{"formula": "rhombohedral V4C3(10-11) slab", "sg": "#166", "case": "film 10.0 angstroms in thickness", "xc": "r2SCAN+D3(BJ)-ATM", "work function [eV]": 4.77}
{"formula": "CsRb3Li2Sb2", "sg": "Pm", "xc": "DFT (r2SCAN)", "formation energy [eV/atom]": -0.61}
{"formula": "monoclinic Ag2Cu2Cd2SnGeSe8", "sg": "#5", "xc": "DFT (r2SCAN)", "volume [Å³/atom]": 25.5}
{"formula": "Ba5Au2Ga", "sg": "I4/mcm", "case": "neutral Ga vacancy, 32-atom cell", "xc": "r2SCAN+D4+SOC", "density of states within about 0.4 eV of the Fermi level [states/eV per atom]": 0.996}
{"formula": "tetragonal RhPdAs(100) slab", "sg": "#129", "case": "film 9.6 angstroms in thickness", "xc": "DFT (r2SCAN)", "mean distance to the nearest neighbour [Å]": 2.409, "distance between the film's outermost nuclei [Å]": 7.933, "shortest distance between two atoms [Å]": 2.380}
{"formula": "monoclinic AuSbTe", "sg": "#15", "xc": "r2SCAN+rVV10+SOC", "remark": "doubtful", "hole mass (harmonic mean over directions) [m_e]": 0.210}
{"formula": "tetragonal Cu4MnTe4(001) slab", "sg": "#121", "case": "film 11.8 angstroms in thickness", "xc": "DFT (r2SCAN)", "work function [eV]": 4.62}
{"formula": "orthorhombic Sc4InAlN6", "sg": "#25", "case": "carbon substitutional on nitrogen (site 1 of 6), 1 out of 24", "xc": "r2SCAN+D3(BJ)", "net spin moment of the cell [μB]": 1, "largest spin moment on one atom [μB]": 0.425}
{"formula": "low-temperature orthorhombic La2CuO4", "case": "strontium substitutional on lanthanum, 1 out of 8", "xc": "r2SCAN+SOC", "remark": "doubtful: a missing or small moment may come from starting with too little spin, or none", "density of states within about 0.4 eV of the Fermi level [states/eV per atom]": 0.151}
{"formula": "MgPd2As", "case": "slab cut parallel to the (001) plane, thickness t ≈ 8 Å (ordered-cell indices)", "xc": "DFT (r2SCAN)", "density of states within about 0.2 eV of the Fermi level [states/eV per atom]": 0.446}
{"formula": "fluorite-type PtIn2(311) slab", "case": "film 3.8 angstroms in thickness", "xc": "PET-OMat-S (machine-learned potential)", "surface energy [J/m2]": 0.85}
{"formula": "triclinic Sr3Pd4Sn7", "sg": "#2", "case": "silver substitutional on palladium (5-fold site), 1 out of 8", "xc": "DFT (r2SCAN)", "substitution energy [eV]": 1.11}